crystal  space group  method  result
Hg2ZnS3  P3m1  Stillinger-Weber (force field)  compression modulus 82 GPa
Sn2Si3Ge5  R3m  SevenNet-l3i5 (machine-learned potential)  enthalpy of formation 0.05 eV per atom